GaN in the flat-layer P6_3/mmc-type hexagonal structure (planarity imposed), with Li on 4.17% and Si on 8.33% of cation sites, 0 GPa, Ga$_{42}$Si$_4$Li$_2$N$_{48}$ quasirandom supercell, single configuration
functional: DFT-r2SCAN
remark: not checked against measurements
cell length a: 3.287 Å
unit-cell dimension along the c axis: 4.681 Å